DFT results

Within TM, Hg5Cu [P4/mmm, #123] is found to have a formation energy per atom of 0.07 eV per atom.
SrCaMgAsSb [Cmc21, #36] was studied in r²SCAN, where its formation energy per atom equals -1.20 eV per atom.
Within AM05, ZnInGaSe3Te [P1] (remark: doubtful: it includes the strain energy of another functional's geometry) is found to have a formation energy per atom of -0.52 eV per atom.
MgScSe2 [P4/mmm, #123] was studied in MS1, where its formation energy per atom equals -1.41 eV per atom.
Cu2In3 [P-3m1] was studied in SCAN (remark: doubtful: it includes the strain energy of another functional's geometry), where its formation energy per atom equals 0.01 eV per atom.
NaAgPo [P4/nmm, #129] was studied in rSCAN, where its formation energy per atom equals -0.51 eV per atom.
Al3P2Sb [Cm, #8] was studied in HSE06, where its formation energy per atom equals -0.52 eV per atom.
Within r²SCAN, Ba2SrY [Cmmm] is found to have a formation energy per atom of 0.17 eV per atom.
Ni2AuIn [P4/mmm, #123] was studied in PBEsol, where its formation energy per atom equals -0.14 eV per atom.
Ca2SbH [P4/nmm, #129] was studied in PET-MAD-S 1.6 (machine-learned potential), where its formation energy per atom equals -1.05 eV per atom.
CaZnTa2N2O4 [I-42m] was studied in r²SCAN, where its formation energy per atom equals -2.10 eV per atom.
NbTaW2Si2 [Fmm2, #42] was studied in HSE06, where its formation energy per atom equals -0.40 eV per atom.
Within PET-OMAD-S (machine-learned potential), NaBeSb [P-6m2] is found to have a formation energy per atom of -0.16 eV per atom.
Within MS1, CsRbS [F-43m] is found to have a formation energy per atom of -1.11 eV per atom.
Within vdW-DF3-opt1, K2LaAgI6 [P-3m1, #164] is found to have a formation energy per atom of -1.49 eV per atom.
Sn5SSe2Te2 [I4mm, #107] was studied in r²SCAN, where its formation energy per atom equals -0.32 eV per atom.
Cd2GeSiAs4 [I-4, #82] was studied in r2SCAN+D3(BJ) (remark: doubtful: it includes the strain energy of another functional's geometry), where its formation energy per atom equals -0.16 eV per atom.
Within PBEsol, TiCu3 [P4/mmm, #123] is found to have a formation energy per atom of 0.12 eV per atom.
Within LDA, Bi3SbSe6 [Pm] (remark: doubtful: it includes the strain energy of another functional's geometry) is found to have a formation energy per atom of -0.32 eV per atom.
Within r2SCAN+rVV10, Hf3C2 [R-3m, #166] is found to have a formation energy per atom of -0.98 eV per atom.
Na2InGaTe4 [I-4, #82] was studied in PBEsol, where its formation energy per atom equals -0.53 eV per atom.
Within PET-OMat-S (machine-learned potential), CoBiTe [Pmn21] is found to have a formation energy per atom of -0.10 eV per atom.
Within PET-OMat-S (machine-learned potential), YScN2 [P3m1] is found to have a formation energy per atom of -1.83 eV per atom.
Zr4B2TeSe [P-6m2, #187] was studied in N12, where its formation energy per atom equals -1.05 eV per atom.